hexagonal Hf2S (hafnium sulfide) [P63/mmc], Au on the Hf site (Au(Hf)), 1-in-16 replacement / SG4 / DOS near EF (about ±0.4 eV): 0.483 states/eV per atom
(11-20) rhombohedral intermetallic Sc4Ru2PdGa surface [R-3m], 9.1 Å thick film / WC (remark: doubtful: it includes the strain energy of another functional's geometry) / surface energy: 1.71 J m-2
(0001) hexagonal intermetallic Cu2Sn3 surface [P63/mmc], 6.3 Å thick film / DFT (r2SCAN) / nearest-neighbor distance averaged over all atoms: 2.654 Å / slab thickness between the outermost nuclei: 4.430 Å / shortest interatomic distance d_min: 2.552 Å
(11-20) rhombohedral intermetallic Ba2PtNi surface [R3m], 4.3 Å thick film / DFT (r2SCAN) (remark: doubtful: it includes the strain energy of another functional's geometry) / surface energy: 0.66 J m-2
orthorhombic intermetallic ScRh4Ga3 [Pmmm], neutral C interstitial (C(i)), 32 atoms per supercell / DFT (r2SCAN) / largest atomic shift in the host crystal: 0.424 Å
1T-TiTe2 [P-3m1] / r²SCAN+rVV10 / unit cell dimension a: 3.785 Å / unit-cell parameter c: 6.591 Å; vs experimental value: a = 3.764 Å (CdI2 type, X-ray diffraction)
(100) monoclinic intermetallic PdAu2Sn6 surface [C2/m], 10.1 Å thick film / hybrid DFT (HSE06) / calculated electronic band gap: 0.00 eV
(010) double perovskite NbAlCa2O6 surface, 10.8 Å thick film / hybrid DFT (HSE06) / calculated direct gap Eg,dir: 4.449 eV
monoclinic ZnLi2SiSe2Te2 [C2] / DFT (r2SCAN) / volume per atom: 25.4 Å^3/atom
ZrSn2Se6 [R-3] / rVV10 (remark: doubtful: it relaxed to a cell whose proportions differ from the given one's by over 8%) / DOS near EF (about ±0.2 eV): 0.344 states/eV per atom / GH: 12.76 GPa / Young's modulus (Voigt–Reuss–Hill average): 33.98 GPa / C11: 77.77 GPa / C12: 29.51 GPa / C13: 22.35 GPa
rhombohedral Rb2Au6SnSi (rubidium gold tin silicide) [R3m] / hybrid DFT (HSE06) (remark: doubtful: it includes the strain energy of another functional's geometry) / formation energy per atom: -0.23 eV per atom
monoclinic intermetallic Sr3Au2Pb4 [C2/m] / rVV10 (remark: doubtful: it includes the strain energy of another functional's geometry) / formation energy per atom: -0.49 eV per atom